| crystal | case | method | remark | result |
|---|---|---|---|---|
| amorphous GaZnO_x (Ga/Zn = 5/1) | O atom (bonded to 3 Ga at 1.91 to 2.09 Å), pristine structure from quench run 8 | r2SCAN with semicore states | such values missed their lab check; a learned potential made the glass | ¹⁷O C_Q 2.57 MHz |
| amorphous In-Ga-Zn oxide (In:Ga:Zn = 3:2:1) | O atom (bonded to 3 In and 1 Ga; 3.09 Å from the defect) (the lower in coupling of 2 such) at interstitial H (charge +1; as a hydroxyl; nearest metals Ga at 2.4 Å, In at 2.6 Å, Ga at 2.7 Å, Ga at 3.1 Å and Ga at 3.2 Å) | r2SCAN | such values missed their lab check; a learned potential made the glass; includes a lasting rearrangement of the glass | ¹⁷O C_Q -0.85 MHz; η_Q 0.87 |
| a-Ga₂O₃ | O atom (bonded to 3 Ga at 1.81 to 1.95 Å), pristine structure from quench run 7 | r2SCAN with semicore states | such values missed their lab check; a learned potential made the glass | ¹⁷O C_Q 5.90 MHz |
| amorphous InZnO_x (In/Zn = 1/2) | O atom (bonded to 4 In at 2.06 to 2.25 Å), pristine structure from quench run 6 | r2SCAN with semicore states | such values missed their lab check; a learned potential made the glass | ¹⁷O C_Q -2.80 MHz |
| amorphous In-Ga-Zn oxide (In:Ga:Zn = 10:1:1) | O atom (bonded to 4 In at 2.12 to 2.24 Å) (the higher in coupling of 2 such), defect-free, quenched sample 5 | LAK on r2SCAN geometries | such values missed their lab check; a learned potential made the glass | ¹⁷O C_Q 1.59 MHz |
| amorphous InZnO_x (In/Zn = 1/5) | O atom (bonded to 1 In and 3 Zn; 3.80 Å from the defect) at interstitial H (charge -1; as a hydroxyl; nearest metals Zn at 2.4 Å, Zn at 2.6 Å, Zn at 2.7 Å, Zn at 2.9 Å and Zn at 3.0 Å) | r2SCAN | such values missed their lab check; a learned potential made the glass; it may ionize in a larger cell; metals trap two of the electrons, and in HSE06 such forms are almost never as stable as charge +1 | ¹⁷O C_Q -3.75 MHz; η_Q 0.38 |
| amorphous InGaO_x (In/Ga = 1/1) | O atom (bonded to 1 In and 2 Ga; 2.65 Å from the defect) at an O vacancy holding one H (charge +1; as H on metal; the missing O was bonded to 1 In and 2 Ga; nearest metals Ga at 1.9 Å, Ga at 1.9 Å, In at 2.4 Å, In at 3.4 Å and Ga at 3.5 Å) | HSE06 on r2SCAN geometries | such values missed their lab check; a learned potential made the glass | ¹⁷O C_Q 5.67 MHz |
| amorphous mixed oxide of indium, gallium and zinc in the atomic proportions 2:3:1 | O atom (bonded to 1 In and 2 Zn; 3.09 Å from the defect) at an O vacancy (charge +2; the missing O was bonded to 2 In and 2 Ga; nearest metals Ga at 2.4 Å, In at 2.5 Å, Ga at 2.6 Å, In at 2.9 Å and In at 3.6 Å) | r2SCAN | such values missed their lab check; a learned potential made the glass | ¹⁷O C_Q -4.95 MHz; η_Q 0.66 |
| amorphous InGaO_x (In/Ga = 1/5) | O atom (bonded to 1 In and 2 Ga; 3.67 Å from the defect) at an O vacancy holding two H (charge +2; as one H on metal and a hydroxyl; the missing O was bonded to 3 Ga; nearest metals Ga at 1.9 Å, Ga at 2.2 Å, Ga at 2.3 Å, In at 3.5 Å and Ga at 3.7 Å) | LAK on r2SCAN geometries | such values missed their lab check; a learned potential made the glass | ¹⁷O C_Q 4.94 MHz |
| amorphous InZnO_x (In/Zn = 5/1) | O atom (bonded to 2 In and 2 Zn; 3.90 Å from the defect) at interstitial H (charge +1; as a hydroxyl; nearest metals Zn at 2.5 Å, In at 2.6 Å, In at 2.6 Å, In at 3.0 Å and Zn at 3.2 Å) | HSE06 on r2SCAN geometries | such values missed their lab check; a learned potential made the glass | ¹⁷O C_Q 2.43 MHz |
| amorphous mixed oxide of indium, gallium and zinc in the atomic proportions 1:1:4 | O atom (bonded to 1 In and 2 Zn at 1.92 to 2.07 Å), pristine structure from quench run 6 | LAK on r2SCAN geometries | such values missed their lab check; a learned potential made the glass; the sign means little, as η is near 1 | ¹⁷O C_Q 2.58 MHz |
| amorphous mixed oxide of indium, gallium and zinc in the atomic proportions 2:1:3 | O atom (bonded to 1 In and 4 Zn; 2.83 Å from the defect) at interstitial H (charge -1; as H on metal; nearest metals Zn at 1.7 Å, Zn at 1.9 Å, Zn at 2.5 Å, Zn at 2.8 Å and Zn at 3.1 Å) | r2SCAN | such values missed their lab check; a learned potential made the glass; usually not the lowest form at this charge; includes a lasting rearrangement of the glass | ¹⁷O C_Q 1.71 MHz; η_Q 0.59 |
| amorphous mixed oxide of indium, gallium and zinc in the atomic proportions 1:1:2 | O atom (bonded to 1 Ga and 2 Zn; 3.90 Å from the defect) at an O vacancy holding one H (charge -1; as H on metal; the missing O was bonded to 2 In and 2 Zn; nearest metals Zn at 1.7 Å, Zn at 2.0 Å, In at 2.1 Å, In at 2.1 Å and In at 3.1 Å) | r2SCAN | such values missed their lab check; a learned potential made the glass; it may ionize in a larger cell; metals trap two of the electrons, and in HSE06 such forms are almost never as stable as charge +1 | ¹⁷O C_Q 4.54 MHz; η_Q 0.84 |
| amorphous InGaO_x (In/Ga = 1/2) | O atom (bonded to 1 In and 2 Ga at 1.83 to 2.22 Å), pristine structure from quench run 4 | LAK on r2SCAN geometries | such values missed their lab check; a learned potential made the glass | ¹⁷O C_Q 3.71 MHz |
| amorphous In-Ga oxide (In:Ga = 3:1) | O atom (bonded to 3 In and 1 Ga at 1.94 to 2.38 Å), defect-free, quenched sample 5 | r2SCAN with semicore states | such values missed their lab check; a learned potential made the glass | ¹⁷O C_Q -1.99 MHz |
| a-InGaZnO₄ obtained at a quenching rate of 3 K ps⁻¹ | O atom (bonded to 2 In and 2 Ga; 2.96 Å from the defect) at an O vacancy holding one H (charge -1; as H on metal; the missing O was bonded to 1 In, 1 Ga and 1 Zn; nearest metals Zn at 1.7 Å, In at 2.0 Å, Ga at 2.6 Å, Ga at 3.4 Å and Ga at 3.6 Å) | HSE06 on r2SCAN geometries | such values missed their lab check; a learned potential made the glass; metals trap two of the electrons, and in HSE06 such forms are almost never as stable as charge +1 | ¹⁷O C_Q -2.67 MHz |
| amorphous mixed oxide of indium, gallium and zinc in the atomic proportions 3:1:2 | O atom (of a hydroxyl; neighbours Zn at 1.89 Å (which has 4 O), Zn at 1.97 Å (5 O); H at 0.968 Å; 0.97 Å from the defect) at interstitial H (charge -1; as a hydroxyl; nearest metals Zn at 2.4 Å, Zn at 2.5 Å, Ga at 2.9 Å, Ga at 3.2 Å and In at 3.3 Å) | LAK on r2SCAN geometries | such values missed their lab check; a learned potential made the glass; it may ionize in a larger cell; metals trap two of the electrons, and in HSE06 such forms are almost never as stable as charge +1; includes a lasting rearrangement of the glass; the sign means little, as η is near 1 | ¹⁷O C_Q -6.87 MHz; η_Q 0.94 |
| amorphous mixed oxide of indium, gallium and zinc in the atomic proportions 3:1:1 | O atom (bonded to 4 In; 3.57 Å from the defect) at an O vacancy (charge 0; the missing O was bonded to 4 In; nearest metals In at 1.8 Å, In at 1.9 Å, In at 2.3 Å, In at 2.8 Å and Zn at 3.8 Å) | HSE06 on r2SCAN geometries | such values missed their lab check; a learned potential made the glass; the structure isn't a minimum in HSE06; includes a lasting rearrangement of the glass | ¹⁷O C_Q 2.46 MHz |
| amorphous mixed oxide of indium, gallium and zinc in the atomic proportions 5:1:6 | O atom (neighbours Ga at 1.91 Å (which has 3 O), In at 2.10 Å (5 O), In at 2.20 Å (5 O); 3.1 Å from the defect) at an O vacancy with one H 2.0 Å away (charge -1; as H on metal; the missing O was bonded to 1 In, 1 Ga and 1 Zn; the metals nearest to the vacant site are Zn at 1.6 Å, Ga at 1.7 Å, In at 2.3 Å, Zn at 3.4 Å and In at 3.4 Å) | HSE06 on r2SCAN geometries | such values missed their lab check; a learned potential made the glass; it may ionize in a larger cell; metals trap two of the electrons, and in HSE06 such forms are almost never as stable as charge +1 | ¹⁷O C_Q -4.07 MHz; η_Q 0.84 |
| amorphous GaZnO_x (Ga/Zn = 1/2) | O atom (bonded to 1 Ga and 2 Zn at 1.80 to 1.92 Å), pristine structure from quench run 5 | r2SCAN with semicore states | such values missed their lab check; a learned potential made the glass | ¹⁷O C_Q 4.45 MHz |
| amorphous InZnO_x (In/Zn = 2/1) | O atom (bonded to 2 In and 2 Zn; 2.73 Å from the defect) at an O vacancy holding one H (charge +1; as H on metal; the missing O was bonded to 2 In and 1 Zn; nearest metals Zn at 1.8 Å, In at 2.1 Å, In at 2.6 Å, In at 3.7 Å and Zn at 3.8 Å) | LAK on r2SCAN geometries | such values missed their lab check; a learned potential made the glass; includes a lasting rearrangement of the glass | ¹⁷O C_Q 1.34 MHz |
| amorphous GaZnO_x (Ga/Zn = 1/1) | O atom (bonded to 3 Ga; 2.57 Å from the defect) at interstitial H (charge -1; as H on metal; nearest metals Ga at 1.5 Å, Zn at 2.1 Å, Ga at 2.7 Å, Zn at 2.9 Å and Ga at 3.1 Å) | LAK on r2SCAN geometries | such values missed their lab check; a learned potential made the glass; usually not the lowest form at this charge | ¹⁷O C_Q 5.10 MHz |
| amorphous In-Ga oxide (In:Ga = 2:1) | O atom (bonded to 2 In and 1 Ga; 3.87 Å from the defect) at an O vacancy holding one H (charge -1; as H on metal; the missing O was bonded to 2 In and 2 Ga; nearest metals In at 1.9 Å, Ga at 2.1 Å, In at 2.2 Å, Ga at 2.3 Å and Ga at 3.4 Å) | HSE06 on r2SCAN geometries | such values missed their lab check; a learned potential made the glass; it may ionize in a larger cell; metals trap two of the electrons, and in HSE06 such forms are almost never as stable as charge +1; includes a lasting rearrangement of the glass | ¹⁷O C_Q 2.38 MHz |
| amorphous mixed oxide of indium, gallium and zinc in the atomic proportions 4:1:1 | O atom (bonded to 2 In and 1 Ga; to 1 In and 2 Ga without the defect; 3.10 Å from the defect) at interstitial H (charge -1; as H on metal; nearest metals In at 1.8 Å, In at 2.1 Å, Zn at 3.0 Å, In at 3.1 Å and In at 3.4 Å) | LAK on r2SCAN geometries | such values missed their lab check; a learned potential made the glass; usually not the lowest form at this charge | ¹⁷O C_Q 3.51 MHz |